DFT results

Compound & Space group & Theory & Result \\
\hline
SnO2 & C2/m & r²SCAN & ⟨d⟩ from the Sn site to its 6 NNs 2.073 angstrom \\
Nb2Ta3Mo4 & P-3m1 & HSE06 & ΔH$_{f}$ -0.16 eV per atom \\